First-principles data

- ZrIn2 [Cmmm]: r2SCAN density 8.00 g/cm³, energy above competing phases -20 meV/atom, states at Fermi level 0.35 per eV per atom
- tetragonal BaPb$_{4}$S$_{5}$ [I4/m, #87]: r2SCAN+rVV10 density 6.80 g/cm³, energy above competing phases 7 meV/atom, cohesive energy 4.02 eV/atom
- trigonal K$_{5}$Li$_{4}$Au [P$\bar{3}$m1, #164]: r2SCAN density 1.60 g/cm³, energy above competing phases 79 meV/atom, cohesive energy 1.48 eV/atom, states at Fermi level 0.47 per eV per atom
- cubic YHO [F$\bar{4}$3m, #216]: r2SCAN density 4.79 g/cm³, energy above competing phases -33 meV/atom, cohesive energy 5.60 eV/atom
- orthorhombic YRhSn$_{2}$ [Cmcm, #63]: r2SCAN density 8.20 g/cm³, energy above competing phases 5 meV/atom, cohesive energy 4.79 eV/atom, states at Fermi level 0.38 per eV per atom
- monoclinic RbTl$_{3}$(TeO$_{3}$)$_{2}$ [P2$_{1}$, #4]: r2SCAN+rVV10 density 7.20 g/cm³, energy above competing phases 24 meV/atom, cohesive energy 3.65 eV/atom
- SrThAu2Ge2 [P-3m1]: PBEsol density 10.24 g/cm³, states at Fermi level 0.22 per eV per atom
- Ba2Cu2I [P-6m2]: r2SCAN density 5.35 g/cm³, energy above competing phases -32 meV/atom, cohesive energy 3.31 eV/atom, states at Fermi level 0.76 per eV per atom
- Ga2NbS2 [R3m]: LDA density 5.35 g/cm³, states at Fermi level 0.32 per eV per atom
- trigonal Li$_{5}$BCH$_{2}$ [P$\bar{3}$m1, #164]: r2SCAN density 1.11 g/cm³, energy above competing phases 24 meV/atom, cohesive energy 3.26 eV/atom, states at Fermi level 0.12 per eV per atom
- NaBeSb [P63/mmc]: r2SCAN density 3.68 g/cm³, energy above competing phases 3 meV/atom, cohesive energy 2.78 eV/atom; vs experiment: density = 3.71 g/cm³ (Ni2In type, directly measured density)
- tetragonal Cs$_{3}$BeIBr$_{4}$ [I4/mcm, #140]: r2SCAN+rVV10 density 4.10 g/cm³, cohesive energy 3.26 eV/atom
- orthorhombic Ag$_{3}$GeS$_{3}$Cl [Cmc2$_{1}$, #36]: r2SCAN density 4.77 g/cm³, energy above competing phases 26 meV/atom, cohesive energy 3.19 eV/atom
- LuTiNbO6 [R3]: r2SCAN density 5.77 g/cm³, energy above competing phases 64 meV/atom, cohesive energy 6.94 eV/atom
- orthorhombic perovskite BaHfS$_{3}$: r2SCAN density 5.59 g/cm³, energy above competing phases -22 meV/atom, cohesive energy 5.59 eV/atom
- K3V(O2)4 [I-42m]: r2SCAN density 2.88 g/cm³, energy above competing phases 159 meV/atom, cohesive energy 3.93 eV/atom